First-principles data

Formula; Symmetry; Case; Functional; Remark; Result; observed
PbHf4C2As; P-6m2; -; rSCAN; doubtful: it includes the strain energy of another functional's geometry; ΔEf -0.98 eV atom⁻¹; -
RbCl2; I4/mmm; biaxially strained by +3% in the (110) plane; BEEF-vdW; doubtful; harmonic average of the effective mass of holes over crystal directions 2.362 m_e; -
Al2Cs2Se3S; Pm; -; HSE06; -; calculated electronic band gap 3.92 eV; -
PtZrS4; P-1; -; rVV10; -; cell volume per atom 21.6 Å³/atom; -
GaRh2U2; P4/mbm; -; WC; -; calculated electronic band gap 0.00 eV; -
Cr2VTiN4; Pmmm; -; LAK; -; "density of states within about 0.2 eV of the Fermi energy 0.469 states/eV per atom; spin polarization P close to the Fermi level 4.16 %; max. atomic spin moment ms 2.720 μB"; -
β-tridymite SiO2; P63/mmc; +0.75% shear strain between [11-20] and [0001]; non-SCC DFTB (tight binding); -; "strain energy per atom 0.135 meV atom⁻¹; shear stress τ 0.357 GPa"; -
Al2B3N5; I-4m2; -; B3LYP; -; calculated electronic band gap 4.50 eV; -
GaYCO; R-3m; -; HSE06; -; calculated electronic band gap 1.59 eV; -
CuInCsSe2; Cmme; -; LDA; doubtful: it includes the strain energy of another functional's geometry; ΔEf -0.40 eV atom⁻¹; -
Ni3PtFe3Mn; Imm2; biaxially strained by +0.5% in the (001) plane; r2SCAN; -; cell volume per atom 12.3 Å³/atom; -
BaPbSc4O8; Pm; -; LDA; doubtful: it includes the strain energy of another functional's geometry; ΔEf -3.30 eV atom⁻¹; -
Pt4Ba2GeSb3; P-4m2; -; LDA; doubtful; density of states within about 0.2 eV of the Fermi energy 0.566 states/eV per atom; -
MgCd5Te5S; Cm; lattice fixed to that of Ca5MgTe5S; AM05; -; calculated electronic band gap 0.25 eV; -
La3Pb4; Immm; -; r2SCAN+rVV10+SOC; doubtful: it includes the strain energy of another functional's geometry; ΔEf -0.68 eV atom⁻¹; La3Pb4 (phase not stated): formation enthalpy = -448.1 kJ/mol (direct isoperibol calorimetry)
chromium diphosphide; P6_3/mmc; -; PET-OMat-S (machine-learned potential); -; "c44 108.5 GPa; Poisson's ratio (Voigt–Reuss–Hill average) 0.267; longitudinal wave velocity of the polycrystalline aggregate 7.110 km/s; transverse sound velocity vt of the polycrystalline aggregate 4.010 km/s; Debye temperature ΘD from the average sound velocity 545.1 K"; -
AgMgP; P4/nmm; -; HSE12; -; calculated electronic band gap 0.38 eV; -
Rb2UBr6; Fm-3m; -; HSE06; doubtful; calculated electronic band gap 0.00 eV; -
Pb2Rb3CsSb4; Amm2; -; r2SCAN; -; ΔEf -0.40 eV atom⁻¹; -
GaSCl; Amm2; -; r2SCAN+D4; -; CBM effective mass 0.32 m_e; -
C6H4ClNO2; P1; at 4 GPa; HSE06+D3(BJ); -; frequency of the lowest Γ-point optical mode (negative values denote imaginary frequencies) 85.54 1/cm; -
NbGeW2Si2; Amm2; -; HSE06; -; ΔEf 0.11 eV atom⁻¹; -
OsWKO6; P312; -; r2SCAN; doubtful: two programs disagree under PBEsol; max. atomic spin moment ms 2.143 μB; -
B7As3Sb4; R3; -3.6% (0001) biaxial strain, out-of-plane dimension fixed; mTASK; -; CBM effective mass 0.30 m_e; -